Cu2CrS4 [P-42m]
functional: r²SCAN and r²SCAN+rVV10
electronic permittivity: 7.89
ionic permittivity: 0.60
refractive index: 2.81
birefringence: 0.517
reflectance below the gap: 0.226
electronic polarisability: 23.1 Å³ per formula unit

RbIn5S8 [C2/m]
functional: HSE06
electronic permittivity: 5.94
refractive index: 2.44
birefringence: 0.104
reflectance below the gap: 0.175
electronic polarisability: 50.2 Å³ per formula unit

MgGa2Te4 [R-3m]
functional: HSE06
electronic permittivity: 8.00
refractive index: 2.83
birefringence: 0.055
reflectance below the gap: 0.228
electronic polarisability: 35.9 Å³ per formula unit

vanadium(III) oxyfluoride [Pmn21]
functional: HSE06
electronic permittivity: 4.13
refractive index: 2.03
birefringence: 0.169
reflectance below the gap: 0.116
electronic polarisability: 4.02 Å³ per formula unit

CaAgInF6 [P42nm]
functional: HSE06
electronic permittivity: 2.18
refractive index: 1.48
birefringence: 0.028
reflectance below the gap: 0.037
electronic polarisability: 9.58 Å³ per formula unit

Ba5Si8O21 [C2/c]
functional: HSE06
electronic permittivity: 2.59
refractive index: 1.61
birefringence: 0.023
reflectance below the gap: 0.054
electronic polarisability: 44.0 Å³ per formula unit

Sr3LaCr2Mo2O12 [Pm]
functional: r²SCAN+U and HSE06
remark: has imaginary modes
electronic permittivity: 6.14
refractive index: 2.48
birefringence: 0.090
reflectance below the gap: 0.181
electronic polarisability: 36.7 Å³ per formula unit
highest polar longitudinal frequency: 804 cm-1

Ca2GeSe3 [Immm]
functional: HSE06
electronic permittivity: 8.71
refractive index: 2.95
birefringence: 0.681
reflectance below the gap: 0.244
electronic polarisability: 25.5 Å³ per formula unit

ZnRu2O6 [P321]
functional: HSE06
electronic permittivity: 13.2
refractive index: 3.64
birefringence: 0.396
reflectance below the gap: 0.323
electronic polarisability: 17.6 Å³ per formula unit

AgCoPdO4 [Imma]
functional: r²SCAN+U
electronic permittivity: 11.4
ionic permittivity: 3.55
refractive index: 3.38
birefringence: 0.449
reflectance below the gap: 0.295
electronic polarisability: 14.6 Å³ per formula unit

Ba2Mn2O5 [Pbam]
functional: r²SCAN+U and HSE06
electronic permittivity: 4.99
ionic permittivity: 11.2
refractive index: 2.23
birefringence: 0.032
reflectance below the gap: 0.146
electronic polarisability: 17.3 Å³ per formula unit

Sr2FeSbO6 [I4/m]
functional: r²SCAN+U and HSE06
remark: has imaginary modes
electronic permittivity: 4.26
ionic permittivity: 17.3
refractive index: 2.06
birefringence: 0.021
reflectance below the gap: 0.121
electronic polarisability: 15.5 Å³ per formula unit